First-principles data

* O vacancy decorated with 2 H atoms near the amorphous Al2O3/amorphous InGa3Zn2O8 interface, in the amorphous InGa3Zn2O8, 1.1 Å away from interface 1: HSE06 (remark: one site in one model) total spin moment in charge state +2 0.00 μB
* heavily indium-doped ZnO (P63mc, 2.78% of the zinc replaced, 1.2×10²¹ dopant atoms/cm³), periodic dopants in charge state q = 0, undoped lattice parameters from r2SCAN, w/o SOC: LAK on r²SCAN geometries (remark: the same calculation in HSE06 missed its lab check) c-axis optical effective mass of the undoped host at the same electron density in the rigid-band approximation 0.458 m0, optical mass tensor component normal to c for undoped host bands rigidly filled to the same electron density 0.475 m0
* aqueous [Ge(C3H3O4)(OH)3] complex, tetrahedral, singlet, ligand bound by 1 carboxyl O, protonated at carboxyl O; ligand, in any protonation state: malonate: ωB97M-V/SMD//B3LYP-D4 with no outer waters HOMO eigenvalue -11.036 eV, LUMO energy (may be a diffuse state) 0.509 eV, implicit-solvent free energy of solvation -94.7 kJ/mol, electric dipole moment 3.06 D
* gaseous BrF2, name: bromine difluoride: binary-encounter-Bethe (BEB) theory on Hartree-Fock orbitals with an ωB97M-V threshold (remark: not checked against measurements) total electron-impact ionization cross section at 200 eV 4.56 Å², total electron-impact ionization cross section at 500 eV 2.92 Å², total electron-impact ionization cross section at 1000 eV 1.83 Å²
* pristine RuAl(110), surface Ru atom (bonded to H, 6 Al and 4 Ru; level with the adsorbate-free surface's top heavy atom; one of 2 alike) beside reacted H2S (split into S (on Al and Ru) and 2 × H (on Ru)), surface coverage 1.00 nm⁻²: PBEsol ΔSCF on r²SCAN+rVV10 geometries (remark: its lab check passed, but had no case like this; its calibration, in a metal, may not carry over; other products may be lower) Ru 3d5/2 binding energy (referenced to the Fermi level, calibrated to one measured line) 278.65 eV
* W (110), bare, reaction [C2H3O2]* + Ru(EtCp)2 → EtCp* + [C2H3O2]Ru(EtCp)* (Ru(EtCp)2 = bis(ethylcyclopentadienyl)ruthenium) at a full inhibitor layer of acetic acid (bound by AcOH → C2H3O2* + ½ H2; 7.4 per nm²), less one molecule per cell,, 10 Pa gas pressure, 1.48 nm² cell: transition-state theory on rev-vdW-DF2//r²SCAN+rVV10 (remark: not checked against measurements; from a constrained structure, not a true saddle; the final products' energy is unknown; with estimated vibrations) log10(r_net / s⁻¹) per site at 150 °C, competing reactions neglected -78.1, log10(r_net / s⁻¹) per site at 250 °C, competing reactions neglected -63.6, log10(r_net / s⁻¹) per site at 350 °C, competing reactions neglected -53.6
* PF3 adsorbate on Ir(111): detailed balance with unit sticking on r²SCAN+rVV10//rev-vdW-DF2 (remark: the same calculation in rev-vdW-DF2 missed its lab check on binding energies) log10 k_des(200 °C) in s⁻¹ -8.8, log10 k_des(300 °C) in s⁻¹ -4.4, log10 k_des(400 °C) in s⁻¹ -1.4
* SiCl2I on the Si-terminated (110) surface of Mo3Si: rev-vdW-DF2 (remark: this method missed its lab check) formation energy referenced to gas-phase HCl, SiH4, HI and H2 -4.01 eV